DFT results

When Ge on Y's site next to N on O's site in cubic Y2O3 (space group Ia-3) (charge +1, C1 symmetry) is calculated with PBEsol at r²SCAN's lattice, the N-Ge bond distance at the defect site is 1.865 Å.